1. surface-bound CHC on the Si-terminated (112) plane of tetragonal-phase MoSi₂, periodic surface cell of 1.24 square nanometres: rev-vdW-DF2 (remark: not checked against measurements; the surface itself rearranges) average formation energy per adsorbate with respect to CH₄ and H₂ gases, 0.8 adsorbates/nm² 2.40 eV, average formation energy per adsorbate with respect to CH₄ and H₂ gases, 2.4 adsorbates/nm² 2.57 eV, average formation energy per adsorbate with respect to CH₄ and H₂ gases, 4.8 adsorbates/nm² 2.90 eV, average formation energy per adsorbate with respect to CH₄ and H₂ gases, 5.6 adsorbates/nm² 2.92 eV, average formation energy per adsorbate with respect to CH₄ and H₂ gases, 7.3 adsorbates/nm² 3.04 eV, average formation energy per adsorbate with respect to CH₄ and H₂ gases, 8.1 adsorbates/nm² 3.10 eV
2. layer of adsorbed CH₃C on silicon-terminated TiSi₂ (111) with the C54 structure (Strukturbericht), periodic surface cell of 1.36 square nanometres: RPBE//rev-vdW-DF2 (remark: not checked against measurements; the surface itself rearranges) average formation energy per adsorbate with respect to CH₄ and H₂ gases, 7.3 adsorbates/nm² 2.80 eV, average formation energy per adsorbate with respect to CH₄ and H₂ gases, 9.5 adsorbates/nm² 3.10 eV, average formation energy per adsorbate with respect to CH₄ and H₂ gases, 11.0 adsorbates/nm² 3.44 eV
3. surface-bound SiF on the (111) facet of molybdenum, periodic surface cell of 1.2 square nanometres: RPBE//rev-vdW-DF2 (remark: lies above a mixture of thinner and denser layers in rev-vdW-DF2) adlayer formation energy per adsorbate at 6.7 nm⁻², from HF(g), SiH₄(g) and H₂(g) -2.26 eV
4. SiH adsorbate layer on the mixed Ni–Si termination of NiSi(010) (axis convention b < a < c), periodic surface cell of 1.16 square nanometres: RPBE//rev-vdW-DF2 (remark: not checked against measurements; lies above a mixture of thinner and denser layers in rev-vdW-DF2) average formation energy per adsorbate with respect to SiH₄ and H₂ gases, 3.5 adsorbates/nm² -0.61 eV, average formation energy per adsorbate with respect to SiH₄ and H₂ gases, 8.7 adsorbates/nm² -0.40 eV, average formation energy per adsorbate with respect to SiH₄ and H₂ gases, 10.4 adsorbates/nm² -0.23 eV
5. NH₂-covered Mo/N-terminated β-Mo₂N(001) surface, periodic surface cell of 1.08 square nanometres: r2SCAN+rVV10//rev-vdW-DF2 (remark: not checked against measurements) average formation energy per adsorbate with respect to NH₃ and H₂ gases, 10.2 adsorbates/nm² -0.90 eV, average formation energy per adsorbate with respect to NH₃ and H₂ gases, 11.1 adsorbates/nm² -0.81 eV, average formation energy per adsorbate with respect to NH₃ and H₂ gases, 12.0 adsorbates/nm² -0.69 eV
6. carbon adatom layer on the aluminum-terminated NiAl(100) surface, periodic surface cell of 1.0 square nanometres: RPBE//rev-vdW-DF2 (remark: not checked against measurements; the surface itself rearranges) average formation energy per adsorbate with respect to CH₄ and H₂ gases, 9.0 adsorbates/nm² 2.08 eV
7. an adlayer of Me-amd on Ru(0001), 1.59 nm² cell, Me-amd: N,N'-dimethylacetamidinate: r2SCAN+rVV10//rev-vdW-DF2 (remark: not checked against measurements; a forced packing, past saturation) adlayer formation energy per adsorbate at 4.4 nm⁻², from CH₄(g), NH₃(g) and H₂(g) 3.98 eV
8. an adlayer of CH2CHCH2 on Si-terminated IrSi(011) (axes b < a < c), 1.57 nm² cell: optB88-vdW//rev-vdW-DF2 (remark: not checked against measurements) average formation energy per adsorbate with respect to CH₄ and H₂ gases, 0.6 adsorbates/nm² 1.93 eV, average formation energy per adsorbate with respect to CH₄ and H₂ gases, 7.6 adsorbates/nm² 2.99 eV
9. oxygen adatom layer on the silicon-terminated Mo₃Si(110) surface, periodic surface cell of 1.35 square nanometres: optB88-vdW//rev-vdW-DF2 (remark: not checked against measurements; lies above a mixture of thinner and denser layers in rev-vdW-DF2) average formation energy per adsorbate at a coverage of 3.0 nm⁻², relative to gas-phase O₂ -3.27 eV, average formation energy per adsorbate at a coverage of 5.9 nm⁻², relative to gas-phase O₂ -3.30 eV, average formation energy per adsorbate at a coverage of 8.9 nm⁻², relative to gas-phase O₂ -3.29 eV
10. CH₃C on Ni-terminated delta-Ni₂Si(100), cell setting b < a < c, periodic surface cell of 1.05 square nanometres: r2SCAN+rVV10//rev-vdW-DF2 (remark: not checked against measurements; lies above a mixture of thinner and denser layers in rev-vdW-DF2) average formation energy per adsorbate with respect to CH₄ and H₂ gases, 3.8 adsorbates/nm² 2.40 eV, average formation energy per adsorbate with respect to CH₄ and H₂ gases, 6.7 adsorbates/nm² 2.56 eV
11. NH-covered Al/Rh-terminated RhAl(110), periodic surface cell of 1.01 square nanometres: rev-vdW-DF2 (remark: not checked against measurements) average formation energy per adsorbate with respect to NH₃ and H₂ gases, 1.0 adsorbates/nm² -0.24 eV, average formation energy per adsorbate with respect to NH₃ and H₂ gases, 4.0 adsorbates/nm² -0.24 eV, average formation energy per adsorbate with respect to NH₃ and H₂ gases, 5.9 adsorbates/nm² -0.20 eV, average formation energy per adsorbate with respect to NH₃ and H₂ gases, 7.9 adsorbates/nm² -0.10 eV
12. an adlayer of CH3C on Si-terminated CoSi2(111), 1.12 nm² cell: RPBE//rev-vdW-DF2 (remark: not checked against measurements; the surface itself rearranges; lies above a mixture of thinner and denser layers in rev-vdW-DF2) average formation energy per adsorbate with respect to CH₄ and H₂ gases, 2.7 adsorbates/nm² 3.01 eV, average formation energy per adsorbate with respect to CH₄ and H₂ gases, 4.5 adsorbates/nm² 2.96 eV
13. adlayer of atomic Sc on Sc/Si-terminated ScSi(010) (axes c < a < b), periodic surface cell of 1.16 square nanometres: rev-vdW-DF2 (remark: not checked against measurements; lies above a mixture of thinner and denser layers in rev-vdW-DF2; the program warned about an electronic state) mean formation energy per adsorbate under Sc-rich conditions (μ_Sc of the bulk solid) at 5.2 nm⁻² 0.44 eV, mean formation energy per adsorbate under Sc-rich conditions (μ_Sc of the bulk solid) at 7.7 nm⁻² 0.29 eV
14. H adatoms on the mixed Ru–Si-terminated (110) surface of CsCl-type RuSi, periodic surface cell of 0.97 square nanometres: r2SCAN+rVV10//rev-vdW-DF2 (remark: not checked against measurements) average formation energy per adsorbate at a coverage of 14.4 nm⁻², relative to gas-phase H₂ -0.23 eV, average formation energy per adsorbate at a coverage of 16.5 nm⁻², relative to gas-phase H₂ -0.22 eV
15. (CH₃)₃CN-covered Si-terminated NbSi₂(10-12), periodic surface cell of 1.53 square nanometres: optB88-vdW//rev-vdW-DF2 (remark: not checked against measurements; the surface itself rearranges; may be far too high, as forms that rebuild the surface were set aside) adlayer formation energy per adsorbate at 4.6 nm⁻², from CH₄(g), NH₃(g) and H₂(g) 2.62 eV
16. surface-bound CH₃O on the (111) facet of rhodium, periodic surface cell of 1.01 square nanometres: r2SCAN+rVV10//rev-vdW-DF2 (remark: the slab's lower magnetic state isn't used) adlayer formation energy per adsorbate at 1.0 nm⁻², from CH₄(g), H₂O(g) and H₂(g) 0.79 eV, adlayer formation energy per adsorbate at 3.0 nm⁻², from CH₄(g), H₂O(g) and H₂(g) 0.82 eV, adlayer formation energy per adsorbate at 4.0 nm⁻², from CH₄(g), H₂O(g) and H₂(g) 0.83 eV, adlayer formation energy per adsorbate at 5.0 nm⁻², from CH₄(g), H₂O(g) and H₂(g) 0.92 eV, adlayer formation energy per adsorbate at 6.0 nm⁻², from CH₄(g), H₂O(g) and H₂(g) 0.96 eV, adlayer formation energy per adsorbate at 7.0 nm⁻², from CH₄(g), H₂O(g) and H₂(g) 0.99 eV
17. an adlayer of CH3C on Al/Sc-terminated Al3Sc(111), 1.16 nm² cell: r2SCAN+rVV10//rev-vdW-DF2 (remark: not checked against measurements; the surface itself rearranges; at best metastable in rev-vdW-DF2) average formation energy per adsorbate with respect to CH₄ and H₂ gases, 10.3 adsorbates/nm² 2.52 eV
18. surface-bound SiH on the (211) facet of iridium, periodic surface cell of 1.09 square nanometres: r2SCAN+rVV10//rev-vdW-DF2 (remark: at best metastable in rev-vdW-DF2) average formation energy per adsorbate with respect to SiH₄ and H₂ gases, 14.6 adsorbates/nm² -1.53 eV
19. an adlayer of SiH on Si-terminated tetragonal WSi2(112), 1.24 nm² cell: RPBE//rev-vdW-DF2 (remark: not checked against measurements; the surface itself rearranges) average formation energy per adsorbate with respect to SiH₄ and H₂ gases, 2.4 adsorbates/nm² -0.05 eV, average formation energy per adsorbate with respect to SiH₄ and H₂ gases, 4.8 adsorbates/nm² 0.00 eV, average formation energy per adsorbate with respect to SiH₄ and H₂ gases, 10.5 adsorbates/nm² 0.07 eV, average formation energy per adsorbate with respect to SiH₄ and H₂ gases, 12.1 adsorbates/nm² 0.14 eV
20. fluorine adatom layer on the aluminum-terminated Al₃Ti(110) surface, periodic surface cell of 1.4 square nanometres: r2SCAN+rVV10//rev-vdW-DF2 (remark: not checked against measurements; the surface itself rearranges) average formation energy per adsorbate at a coverage of 12.9 nm⁻², relative to gas-phase F₂ -4.67 eV, average formation energy per adsorbate at a coverage of 17.1 nm⁻², relative to gas-phase F₂ -4.63 eV
21. an adlayer of atomic Zr on Si-terminated ZrSi2(021) (axes c < a < b), 0.92 nm² cell: rev-vdW-DF2 (remark: not checked against measurements; lies above a mixture of thinner and denser layers in rev-vdW-DF2) mean formation energy per adsorbate under Zr-rich conditions (μ_Zr of the bulk solid) at 3.3 nm⁻² -0.15 eV, mean formation energy per adsorbate under Zr-rich conditions (μ_Zr of the bulk solid) at 5.5 nm⁻² -0.07 eV, mean formation energy per adsorbate under Zr-rich conditions (μ_Zr of the bulk solid) at 6.6 nm⁻² -0.11 eV, mean formation energy per adsorbate under Zr-rich conditions (μ_Zr of the bulk solid) at 8.7 nm⁻² -0.19 eV, mean formation energy per adsorbate under Zr-rich conditions (μ_Zr of the bulk solid) at 10.9 nm⁻² -0.14 eV
22. oxygen adatom layer on the silicon-terminated Mo₅Si₃(110) surface, periodic surface cell of 1.01 square nanometres: r2SCAN+rVV10//rev-vdW-DF2 (remark: not checked against measurements; the surface itself rearranges; lies above a mixture of thinner and denser layers in rev-vdW-DF2) average formation energy per adsorbate at a coverage of 13.9 nm⁻², relative to gas-phase O₂ -3.46 eV, average formation energy per adsorbate at a coverage of 15.9 nm⁻², relative to gas-phase O₂ -3.52 eV
23. adlayer of SiCl on the Si-terminated (011) surface of MnP-type RhSi (lattice parameters b < a < c), periodic surface cell of 1.58 square nanometres: RPBE//rev-vdW-DF2 (remark: not checked against measurements) adlayer formation energy per adsorbate at 0.6 nm⁻², from SiH₄(g), HCl(g) and H₂(g) -1.18 eV, adlayer formation energy per adsorbate at 2.5 nm⁻², from SiH₄(g), HCl(g) and H₂(g) -1.35 eV, adlayer formation energy per adsorbate at 5.1 nm⁻², from SiH₄(g), HCl(g) and H₂(g) -1.27 eV, adlayer formation energy per adsorbate at 6.3 nm⁻², from SiH₄(g), HCl(g) and H₂(g) -1.09 eV, adlayer formation energy per adsorbate at 7.6 nm⁻², from SiH₄(g), HCl(g) and H₂(g) -0.97 eV, adlayer formation energy per adsorbate at 10.1 nm⁻², from SiH₄(g), HCl(g) and H₂(g) -0.57 eV
24. an adlayer of atomic C on Si-terminated TiSi(210) (axes b < c < a), 0.97 nm² cell: RPBE//rev-vdW-DF2 (remark: not checked against measurements; the surface itself rearranges; at best metastable in rev-vdW-DF2) average formation energy per adsorbate with respect to CH₄ and H₂ gases, 10.3 adsorbates/nm² 2.59 eV
25. SiF overlayer on the Si-terminated (011) face of PtSi (b < a < c axis setting), periodic surface cell of 1.58 square nanometres: optB88-vdW//rev-vdW-DF2 (remark: not checked against measurements; the surface itself rearranges; at best metastable in rev-vdW-DF2; a forced packing, past saturation) adlayer formation energy per adsorbate at 12.7 nm⁻², from HF(g), SiH₄(g) and H₂(g) -0.98 eV
26. an adlayer of CHC on W(110), 1.14 nm² cell: r2SCAN+rVV10//rev-vdW-DF2 average formation energy per adsorbate with respect to CH₄ and H₂ gases, 0.9 adsorbates/nm² 0.68 eV, average formation energy per adsorbate with respect to CH₄ and H₂ gases, 1.8 adsorbates/nm² 0.67 eV, average formation energy per adsorbate with respect to CH₄ and H₂ gases, 2.6 adsorbates/nm² 0.66 eV, average formation energy per adsorbate with respect to CH₄ and H₂ gases, 3.5 adsorbates/nm² 0.67 eV, average formation energy per adsorbate with respect to CH₄ and H₂ gases, 4.4 adsorbates/nm² 0.84 eV, average formation energy per adsorbate with respect to CH₄ and H₂ gases, 5.3 adsorbates/nm² 0.97 eV